Computed values

Calculations on a two-dimensional crystal of LiO2Cl [No. 138] (3 ML) with MVS yield a calculated bandgap of 3.32 eV.
Calculations on HfTa3 [No. 123] with RPA@r2SCAN yield a mixing energy relative to Ta and Hf in the Im-3m structure of 61.46 meV atom⁻¹.
Calculations on the YScZnIn (110) surface [No. 216] (10.0 Å thin film) with MS1 (remark: doubtful: it includes the strain energy of another functional's geometry) yield an E_surf of 1.11 J/m^2.
Calculations on the bismuth oxyselenide (100) surface [No. 15] (12.4 Å thin film) with vdW-DF2 (remark: doubtful: it includes the strain energy of another functional's geometry) yield an E_surf of 0.32 J/m^2.
Calculations on a (010) film of CuInS2 (about 8 Å thick (on the ordered crystal's own axes), with Te for the outermost S) with GGA-PBEsol yield an average nearest-neighbor distance of 2.342 Å, a vertical height h between the lowest and highest atoms of 7.179 Å and a separation between a replacement atom and the closest atom in the rest of the thin film of 2.501 Å.
With HSE06 hybrid DFT, we obtain for the Ba2NbN3 (001) surface [No. 15] (6.6 Å thin film) a VBM depth below vacuum of 3.96 eV.
With r2SCAN+SOC, we obtain for the (001) surface of TiTaB3 [Cmcm] (7.7 Å film) a workfunction of 4.29 eV.
Calculations on a neutral Si vacancy in CoAlSi [No. 216] (simulation box of 24 atoms) with r2SCAN meta-GGA yield an electronic DOS in a window of about ±0.4 eV centered on the Fermi energy of 0.598 states/eV per atom.